DFT results

With r2SCAN-L, we obtain for bromine incorporated on the tellurium sublattice (Br_Te) (site 6 of 7) in monoclinic CdHg6Te7 (space group Cm) (1 of 21 replaced) (remark: doubtful: it includes the strain energy of another functional's geometry) a substitution energy E_sub of -0.33 eV.

With r2SCAN+SOC, we obtain for rhenium incorporated on the tungsten sublattice (Re_W) in monoclinic WAs2 (space group C2/m) (1 of 12 replaced) (remark: doubtful: it includes the strain energy of another functional's geometry) a substitution energy E_sub of 0.38 eV.

Calculations on indium incorporated on the cadmium sublattice (In_Cd) in tetragonal MgCdHg2Te4 (space group P-42m) (1 of 4 replaced) with rSCAN (remark: doubtful: it includes the strain energy of another functional's geometry) yield a substitution energy E_sub of 0.88 eV.

Calculations on In substituting for Ga (site 1 of 4) in Ga2AlNP2 (space group Cm) (1 in 12) with PBEsol yield a substitution energy E_sub of 0.34 eV.

With r2SCAN+D3(BJ)-ATM, we obtain for oxygen incorporated on the fluorine sublattice (O_F) (site 1 of 6) in orthorhombic MgScAg2F7 (space group Imm2) (1 of 28 replaced) a substitution energy E_sub of 3.52 eV.

Calculations on phosphorus incorporated on the sulfur sublattice (P_S) (site 3 of 3) in trigonal Hf2PtS6 (space group P-3m1) (1 of 24 replaced) with r2SCAN+D3(BJ) yield a substitution energy E_sub of 2.98 eV.

With HSE06, we obtain for lead incorporated on the copper sublattice (Pb_Cu) in stannite Cu2ZnSiTe4 (space group I-42m) (1 of 8 replaced) (remark: doubtful: it includes the strain energy of another functional's geometry) a substitution energy E_sub of 2.22 eV.

With r²SCAN, we obtain for zirconium incorporated on the tantalum sublattice (Zr_Ta) in cubic Ta3Ru (space group Pm-3n) (1 of 24 replaced) a substitution energy E_sub of 0.46 eV.

Calculations on gadolinium incorporated on the yttrium sublattice (Gd_Y) in AlB2-type YB2 (1 of 18 replaced) with SevenNet-0 (machine-learned potential) yield a substitution energy E_sub of 0.24 eV.

With r2SCAN+D3(BJ)-ATM, we obtain for C substituting for N (site 3 of 4) in Y3Sc3In2N8 (space group R-3m) (1 in 24) a substitution energy E_sub of 3.57 eV.

Calculations on Ga substituting for Al in AuAl (space group Cmcm) (1 in 12) with r²SCAN yield a substitution energy E_sub of 0.46 eV.

Calculations on cadmium incorporated on the tungsten sublattice (Cd_W) (site 2 of 2) in monoclinic WO3 (space group P2_1/c) (1 of 8 replaced) with PBEsol (remark: doubtful) yield a substitution energy E_sub of 12.34 eV.

Calculations on copper incorporated on the cobalt sublattice (Cu_Co) (next to 6 Co, 2 Ge and 3 Si) in trigonal Co7Ge3Si (space group P3m1) (1 of 21 replaced) with MACE-MPA-0 (machine-learned potential) yield a substitution energy E_sub of 0.66 eV.

Calculations on yttrium incorporated on the barium sublattice (Y_Ba) (site 3 of 4) in monoclinic Ba7In3O2 (space group P2/m) (1 of 14 replaced) with PBEsol yield a substitution energy E_sub of -0.29 eV.

Calculations on titanium incorporated on the vanadium sublattice (Ti_V) in tetragonal Mg2VNi9 (space group P4/mmm) (1 of 4 replaced) with r2SCAN+rVV10 (remark: doubtful: it includes the strain energy of another functional's geometry) yield a substitution energy E_sub of -0.76 eV.

With TM, we obtain for strontium incorporated on the calcium sublattice (Sr_Ca) (4-fold site) in orthorhombic Ca4PdN2 (space group Cmcm) (1 of 16 replaced) (remark: doubtful: it includes the strain energy of another functional's geometry) a substitution energy E_sub of 0.20 eV.

Calculations on bismuth incorporated on the antimony sublattice (Bi_Sb) in monoclinic Ca2ScSbO6 (space group P2_1/c) (1 of 4 replaced) with PBEsol yield a substitution energy E_sub of 2.65 eV.

Calculations on niobium incorporated on the tantalum sublattice (Nb_Ta) in trigonal ZrTaS2Te2 (space group P3m1) (1 of 4 replaced) with PET-OMat-S (machine-learned potential) (remark: doubtful: it includes the strain energy of another functional's geometry) yield a substitution energy E_sub of -0.18 eV.

With MACE-MPA-0 (machine-learned potential), we obtain for iridium incorporated on the titanium sublattice (Ir_Ti) in karrooite (MgTi2O5) (space group Cmcm) (1 of 12 replaced) a substitution energy E_sub of 8.28 eV.

With SevenNet-0 (machine-learned potential), we obtain for chlorine incorporated on the oxygen sublattice (Cl_O) (2-fold site) in hexagonal KLiSO4 (space group P6_3) (1 of 24 replaced) a substitution energy E_sub of 2.34 eV.

Calculations on gallium incorporated on the silicon sublattice (Ga_Si) in hexagonal LuAuSi (space group P-6m2) (1 of 8 replaced) with PBEsol yield a substitution energy E_sub of -0.08 eV.

With LDA, we obtain for lithium incorporated on the silver sublattice (Li_Ag) in tetragonal PdAu4Ag4 (space group I4/mmm) (1 of 12 replaced) (remark: doubtful: it includes the strain energy of another functional's geometry) a substitution energy E_sub of -1.01 eV.

Calculations on silicon incorporated on the gallium sublattice (Si_Ga) (site 2 of 4) in monoclinic Sr3Ga8 (space group C2/m) (1 of 24 replaced) with PET-MAD-S 1.6 (machine-learned potential) yield a substitution energy E_sub of 0.05 eV.

With HSE06, we obtain for gallium incorporated on the indium sublattice (Ga_In) (site 1 of 6) in monoclinic In3P2Sb (space group Cm) (1 of 18 replaced) (remark: doubtful: it includes the strain energy of another functional's geometry) a substitution energy E_sub of 0.09 eV.

With r2SCAN-L, we obtain for Rh substituting for Al in Pt3Al (space group Pm-3m) (1 in 8) (remark: doubtful: it includes the strain energy of another functional's geometry) a substitution energy E_sub of 3.15 eV.

Calculations on selenium incorporated on the sulfur sublattice (Se_S) (site 2 of 3) in orthorhombic K3HWOS4 (space group Pmn2_1) (1 of 16 replaced) with MS-B86bl (remark: doubtful: it includes the strain energy of another functional's geometry) yield a substitution energy E_sub of 0.29 eV.

Calculations on hafnium incorporated on the lanthanum sublattice (Hf_La) in tetragonal La2Cu2O5 (space group P4_2/m) (1 of 8 replaced) with WC (remark: doubtful: it includes the strain energy of another functional's geometry) yield a substitution energy E_sub of -0.21 eV.

With OFR2, we obtain for tellurium incorporated on the sulfur sublattice (Te_S) (5-fold site) in monoclinic Na2GeS3 (space group P2_1/c) (1 of 12 replaced) (remark: doubtful: it includes the strain energy of another functional's geometry) a substitution energy E_sub of 0.81 eV.

With PET-OMat-S (machine-learned potential), we obtain for germanium incorporated on the nitrogen sublattice (Ge_N) (site 2 of 2) in cubic Mg3N2 (space group Ia-3) (1 of 16 replaced) a substitution energy E_sub of 4.94 eV.

Calculations on Hg substituting for Zn in CdZnTe2 (space group P-4m2) (1 in 8) with HSE06 yield a substitution energy E_sub of 0.67 eV.

With AM05, we obtain for tin incorporated on the germanium sublattice (Sn_Ge) in tetragonal ScNi9Ge2 (space group P4/mmm) (1 of 8 replaced) (remark: doubtful: it includes the strain energy of another functional's geometry) a substitution energy E_sub of 0.59 eV.

With r²SCAN, we obtain for Hg substituting for Zn in VMnRuZn (space group F-43m) (1 in 8) (remark: doubtful) a substitution energy E_sub of 1.37 eV.